We ran HSE06 on zinc on the tin site (ZnSn) in cassiterite (SnO2) (charge +1, spin 3/2, about Cs symmetry, nucleus: O with 2 Sn at 2.18 to 2.19 Å and 1 Zn at 2.28 Å, 2.88 Å from the atom with the most spin) (remark: a lower, rearranged state exists) and found that its isotropic hyperfine parameter a for ¹⁷O is -16.5 MHz, its ¹⁷O anisotropic hfi parameter (A∥ − a)/2 is -44.0 MHz, its C_Q(¹⁷O) is -13.7 MHz, its nuclear quadrupole coupling asymmetry η is 0.11, its integrated spin magnetization in the atom's Voronoi volume is 0.929 electrons and its local s-channel spin population (PAW-sphere projection) is 0.013 electrons. We ran r2SCAN on HSE06 geometries on scandium on the hafnium site (ScHf) in monoclinic HfO2 (P2_1/c) (charge +1, spin 1, about C1 symmetry, nucleus: O with 2 Hf at 2.04 to 2.07 Å and 1 Sc at 2.16 Å, 2.56 Å from the atom with the most spin) (remark: a lower, rearranged state exists; in a test radical the isotropic part was over 25% off the all-electron value) and found that its isotropic hyperfine parameter a for ¹⁷O is -11.1 MHz and its ¹⁷O anisotropic hfi parameter (A∥ − a)/2 is -10.5 MHz. We ran PBEsol on HSE06 geometries on Ga on Hf's site next to Ta on Hf's site in HfZrO4 (Pc) (polar orthorhombic phase, Hf and Zr in alternate (001) planes, charge -1, spin 1/2, about C1 symmetry, nucleus: O with 1 Ta at 2.11 Å, 2 Zr at 2.13 to 2.26 Å and 1 Hf at 2.27 Å, 2.11 Å from the atom with the most spin) and found that its isotropic hyperfine parameter a for ¹⁷O is 1.68 MHz, its ¹⁷O anisotropic hfi parameter (A∥ − a)/2 is -3.05 MHz, its C_Q(¹⁷O) is 0.93 MHz and its integrated spin magnetization in the atom's Voronoi volume is 0.039 electrons. When interstitial tantalum (Ta_i) in α-Al2O3 (R-3c) (charge 0, spin 1/2, about C1 symmetry, nucleus: O with 3 Al at 1.83 to 1.93 Å and 1 Ta at 2.16 Å, 2.16 Å from the atom with the most spin) is calculated with DD-PBE0 on HSE06 geometries, the isotropic hyperfine parameter a for ¹⁷O is -1.51 MHz, the ¹⁷O anisotropic hfi parameter (A∥ − a)/2 is -4.60 MHz, the C_Q(¹⁷O) is -1.83 MHz and the integrated spin magnetization in the atom's Voronoi volume is 0.050 electrons. When the lanthanum–phosphorus complex (LaHf–PSi) in hafnon (HfSiO4) (charge -1, spin 1/2, about C1 symmetry, nucleus: O with 1 P at 1.68 Å and 2 Hf at 2.11 to 2.18 Å, 1.68 Å from the atom with the most spin) is calculated with PBEsol on HSE06 geometries (remark: this charge is never the stable one), the isotropic hyperfine parameter a for ¹⁷O is -118 MHz, the ¹⁷O anisotropic hfi parameter (A∥ − a)/2 is -22.5 MHz, the C_Q(¹⁷O) is -4.09 MHz and the integrated spin magnetization in the atom's Voronoi volume is 0.150 electrons. We ran DD-PBE0 on HSE06 geometries on the hafnium–lithium complex (Hf_Si–Li_i) in α-quartz SiO2 (P3_221) (charge 0, spin 1/2, about C2 symmetry, nucleus: O with 2 Si at 1.62 to 1.63 Å, 3.49 Å from the atom with the most spin, mean of 2 alike) (remark: this charge is never the stable one) and found that its isotropic hyperfine parameter a for ¹⁷O is -4.29 MHz, its ¹⁷O anisotropic hfi parameter (A∥ − a)/2 is -0.71 MHz, its C_Q(¹⁷O) is -5.57 MHz and its integrated spin magnetization in the atom's Voronoi volume is 0.010 electrons. When niobium on the gallium site (NbGa) in β-Ga2O3 (C2/m) (charge +1, spin 1/2, on the Ga site with 6 O at a mean 2.00 Å, about Cs symmetry, nucleus: O with 3 Ga at 1.88 to 2.08 Å and 1 Nb at 2.14 Å, 2.14 Å from the atom with the most spin, mean of 2 alike) is calculated with DD-PBE0 on HSE06 geometries, the isotropic hyperfine parameter a for ¹⁷O is 0.20 MHz, the ¹⁷O anisotropic hfi parameter (A∥ − a)/2 is -2.51 MHz, the C_Q(¹⁷O) is -2.53 MHz and the integrated spin magnetization in the atom's Voronoi volume is 0.033 electrons. When the scandium–vacancy complex (ScMg–VMg) in MgO (Fm-3m) (charge 0, spin 1/2, about Cs symmetry, nucleus: O with 5 Mg at 2.00 to 2.06 Å, 3.06 Å from the atom with the most spin, mean of 2 alike) is calculated with r2SCAN on HSE06 geometries (remark: HSE06, which gave the structure, may spread the hole too far; in a test radical the isotropic part was over 25% off the all-electron value), the isotropic hyperfine parameter a for ¹⁷O is -6.61 MHz and the ¹⁷O anisotropic hfi parameter (A∥ − a)/2 is -9.01 MHz. When Mn on Zr's site in monoclinic ZrO2 (P21/c) (charge -1, spin 2, about C1 symmetry, nucleus: O with 1 Mn at 1.93 Å and 2 Zr at 2.06 Å, 1.93 Å from the atom with the most spin) is calculated with PBEsol on HSE06 geometries, the isotropic hyperfine parameter a for ¹⁷O is -1.02 MHz, the ¹⁷O anisotropic hfi parameter (A∥ − a)/2 is 1.63 MHz, the C_Q(¹⁷O) is -2.75 MHz and the integrated spin magnetization in the atom's Voronoi volume is 0.014 electrons. We ran PBEsol on HSE06 geometries on the nitrogen–oxygen complex (NO–ON) in sinoite (Si2N2O) (charge -1, spin 1/2, about C1 symmetry, nucleus: O with 2 Si at 1.62 to 1.67 Å, part of the defect, 2.87 Å from the atom with the most spin) (remark: this charge is never the stable one) and found that its isotropic hyperfine parameter a for ¹⁷O is 0.06 MHz, its ¹⁷O anisotropic hfi parameter (A∥ − a)/2 is -0.15 MHz, its C_Q(¹⁷O) is -4.75 MHz and its integrated spin magnetization in the atom's Voronoi volume is 0.000 electrons. When the aluminum–silicon complex (AlGe–SiGe) in α-quartz GeO2 (charge +1, spin 1, about C1 symmetry, nucleus: O with 1 Al at 1.84 Å and 1 Ge at 1.86 Å, with the most spin) is calculated with r2SCAN on HSE06 geometries (remark: in a test radical the isotropic part was over 25% off the all-electron value), the isotropic hyperfine parameter a for ¹⁷O is -43.3 MHz and the ¹⁷O anisotropic hfi parameter (A∥ − a)/2 is -55.6 MHz.